DFT-r2SCAN predicts that CrNbN2 in P4/mmm (+1.6% uniaxial strain along [001]) has an electronic DOS in a window of about ±0.2 eV centered on the Fermi energy of 0.426 states/eV per atom, a mean magnitude of the group velocity on the Fermi surface of 6.198 10⁵ m/s, a spin polarization P close to the Fermi level of 7.90 % and a maximum site-projected spin moment of 2.911 μ_B.
DFT-PBE predicts that SrCa₆Cd in #123 (remark: doubtful: the k-mesh, or the interpolation on it, may be too coarse) has an electronic DOS in a window of about ±0.2 eV centered on the Fermi energy of 0.994 states/eV per atom.
DFT (LDA) predicts that VFe₃N in #123 (ε_biax = -1.5% in the (110) plane, all other strains zero) has an electronic DOS in a window of about ±0.2 eV centered on the Fermi energy of 1.040 states/eV per atom, a spin polarization P close to the Fermi level of 11.46 % and a maximum site-projected spin moment of 2.038 μ_B.
DFT-r2SCAN predicts that RuGe in #194 (initialized in the NiAs-type phase) has an electronic DOS in a window of about ±0.2 eV centered on the Fermi energy of 0.529 states/eV per atom and a total energy with respect to the P213 structure of 130.2 meV atom⁻¹.
DFT-r2SCAN gives Cu₃CSe in #38 an electronic DOS in a window of about ±0.2 eV centered on the Fermi energy of 0.444 states/eV per atom.
DFT-PBE predicts that Ti₂TaNbRu₄ in #123 (-2% axial strain in the [110] direction) has an electronic DOS in a window of about ±0.2 eV centered on the Fermi energy of 0.883 states/eV per atom, an E(ε) − E(0) of 4.066 meV atom⁻¹ and a σ (uniaxial, tension positive) of -4.239 GPa.
DFT-PBEsol predicts that WN in P63mc has an electronic DOS in a window of about ±0.2 eV centered on the Fermi energy of 0.666 states/eV per atom.
DFT-PBE predicts that Zn₄ZrSb₂As₂ in #123 has an electronic DOS in a window of about ±0.2 eV centered on the Fermi energy of 0.303 states/eV per atom.
DFT-PBEsol gives TiW₂N₃ in #139 an electronic DOS in a window of about ±0.2 eV centered on the Fermi energy of 0.534 states/eV per atom.
DFT-PBE predicts that A15 vanadium-gallium in #223 (under +5.4% shear between [001] and [110]) has an electronic DOS in a window of about ±0.2 eV centered on the Fermi energy of 1.712 states/eV per atom, a maximum site-projected spin moment of 0.000 μ_B, an E(ε) − E(0) of 1.624 meV atom⁻¹ and a shear stress component of 0.910 GPa.
WC gives ZrTiSe₄ in #115 an electronic DOS in a window of about ±0.2 eV centered on the Fermi energy of 0.129 states/eV per atom.
DFT-PBEsol gives hcp Ir in P63/mmc an electronic DOS in a window of about ±0.2 eV centered on the Fermi energy of 1.142 states/eV per atom and a mean magnitude of the group velocity on the Fermi surface of 5.712 10⁵ m/s.